DFT results

V2InC in P63/mmc was studied in LAK, where its density of states within about 0.2 eV of the Fermi energy equals 0.664 states/eV per atom.
LaLuO2S in P3m1, no. 156 was studied in SevenNet-l3i5 (machine-learned potential), where its lowest zone-centre optic mode frequency (negative when imaginary) equals 42.03 cm⁻¹.
Within r2SCAN+SOC, HfZr in P-6m2, no. 187 (under 1.5 GPa pressure) is found to have a density of states within about 0.2 eV of the Fermi energy of 0.749 states/eV per atom and an avg. Fermi velocity vF of 3.578 10⁵ m/s.
Within HSE06, ZrSe3 (zirconium triselenide) in P2_1/m, no. 11 is found to have a theoretical bandgap of 1.06 eV. In experiments on it, the optical gap is 1.25 eV (ZrSe3 type).
Within LDA, HfTi2SiO8 in Pm, no. 6 ([010] axis strained uniaxially by +1.5%) (remark: doubtful: the differences between the cells may be largely numerical noise or rounding) is found to have an effective mass of electrons of 1.10 m_0.
Sr2CP2Cl2 in C2/m (-2% biaxial strain in the (001) plane) was studied in PBE, where its volume equals 27.2 Å³/atom.
GaB7N8 in Imm2, no. 44 was studied in PET-OMAD-S+D3(BJ) (machine-learned potential), where its volume equals 9.8 Å³/atom.
WMo in Cmme, no. 67 was studied in PBEsol, where its lowest zone-centre optic mode frequency (negative when imaginary) equals 104.5 cm⁻¹.
Within PET-OMAD-S (machine-learned potential), Ti3Pt3Ge2Si in I-4m2, no. 119 (biaxial ε∥ = +1.5%, (001) plane) is found to have an E_strained − E_unstrained of 4.419 meV per atom and a mean in-plane stress (negative in compression) of 2.800 GPa.
Sc2OSeTe in Cm, no. 8 was studied in PBEsol (remark: doubtful: the cells may differ in a second way, such as a distortion that only some of them made, so their differences needn't come from the stated change), where its density of states within about 0.4 eV of the Fermi energy equals 0.153 states/eV per atom and its E − E(R3m ordering) equals -27.95 meV per atom.
Cd (cadmium metal) in P6/mmm, no. 191 was studied in PBE, where its density of states within about 0.2 eV of the Fermi energy equals 0.390 states/eV per atom.
Sn3S2Se4 in R3 was studied in PBE+D3(BJ), where its volume equals 24.6 Å³/atom.
Mn2TiMoO7 in Cm was studied in PBEsol+U, where its hole effective mass mh* harmonically averaged over directions equals 1.379 m_0 and its highest spin moment of any atom equals 4.533 μB.
Within MACE-MPA-0 (machine-learned potential), Si4CGe3 in Amm2, no. 38 ([010] axis strained uniaxially by -0.5%) is found to have a volume of 18.5 Å³/atom.
CdFe2O4 (cadmium iron oxide) in I4_1/amd, no. 141 was studied in r2SCAN (remark: doubtful: it includes the strain energy of another functional's geometry), where its formation energy from the elements equals -1.52 eV atom⁻¹. Experiment gives CdFe2O4 (Fd-3m) a formation enthalpy of -1069.8 kJ/mol.
Within PBEsol, MgZn3O4 in P3m1, no. 156 ([0001] axis strained uniaxially by +1%) is found to have a hole effective mass mh* harmonically averaged over directions of 0.617 m_0, an E_strained − E_unstrained of 0.444 meV per atom and a uniaxial stress (tension positive) of 1.337 GPa.
Within PBE+D3(BJ), Li6CdIn5 in P3m1, no. 156 (remark: doubtful: it includes the strain energy of another functional's geometry) is found to have a formation energy from the elements of -0.33 eV atom⁻¹.
Cd5S2SeTe2 in R3m was studied in Stillinger-Weber (force field) (remark: without LO-TO splitting), where its highest phonon wavenumber at q = 0 (without LO–TO splitting) equals 350 cm⁻¹.
SnGe3O8 in Immm was studied in rigid-ion Morse (force field), where its volume equals 10.0 Å³/atom.
CaRu2ZrO6 in R32, no. 155 was studied in PBEsol, where its unit-cell edge length a equals 5.608 Å, its cell length c equals 11.93 Å, its mass per unit volume equals 6.583 g/cc, its ⟨dNN⟩ equals 2.033 Å, its d_min(Ca–first shell) equals 2.197 Å and its distance from Ca to its farthest first-shell neighbor equals 2.197 Å.
CaPbTi2O5S in Amm2, no. 38 (under 2.5 GPa pressure) was studied in PBE, where its theoretical direct band gap equals 1.901 eV.
hexagonal close-packed elemental rubidium was studied in PBE (remark: without LO-TO splitting), where its highest phonon wavenumber at q = 0 (without LO–TO splitting) equals 46 cm⁻¹.
Within rev-vdW-DF2, CuFeI4 in Cm, no. 8 (biaxial ε∥ = -3%, (001) plane) is found to have a volume of 28.9 Å³/atom.
Within RPBE, Al2Nb in P6/mmm, no. 191 (at the lattice parameters of Al2Mo) (remark: without LO-TO splitting) is found to have a highest phonon wavenumber at q = 0 (without LO–TO splitting) of 407 cm⁻¹.